| Crystal | Space group | Case | Theory | Remark | Result |
|---|---|---|---|---|---|
| CuBC4N4 | P-43m | Co substituting for B, 1 in 4 | DFT (PBEsol) | - | mean distance from the doped site to its 4 nearest neighbours 1.813 Å; change in volume per atom 2.673 % |
| hexagonal SiO2 | P6322 | Si-site Na (NaSi), 1 in 12 | DFT (r2SCAN) | doubtful: the cell's symmetry or starting geometry may have kept it from a lower structure | mean distance from the doped site to its 4 nearest neighbours 2.264 Å |
| InAl5N3P3 | P3m1 | O substituting for N (site 1 of 3), 1 in 12 | DFT (PBEsol) | doubtful: the cells may differ in a second way, such as a distortion that only some of them made, so their differences needn't come from the stated change | mean distance from the doped site to its 4 nearest neighbours 2.043 Å |
| cubic Au3TaSe4 | P-43m | Au-site Mg (MgAu), 1 in 12 | DFT (r2SCAN) | - | mean distance from the doped site to its 4 nearest neighbours 2.557 Å; change in volume per atom 1.384 % |
| monoclinic ordered Sc0.5Ga0.125Al0.375N | Cm | N-site Si (SiN) (site 6 of 8), 1 in 24 | hybrid DFT (HSE06) | doubtful: the cells may differ in a second way, such as a distortion that only some of them made, so their differences needn't come from the stated change | mean distance from the doped site to its 4 nearest neighbours 2.284 Å |
| rhombohedral Al6C3N2 | R-3m | N-site F (FN), 1 in 8 | DFT (r2SCAN) | doubtful: the result may have an error that comes from the set-up or the analysis | mean distance from the doped site to its 4 nearest neighbours 2.108 Å |
| orthorhombic K2CuNbS4 | Fddd | Cu-site Pb (PbCu), 1 in 4 | DFT (r2SCAN) | - | mean distance from the doped site to its 4 nearest neighbours 2.994 Å; change in volume per atom 4.095 % |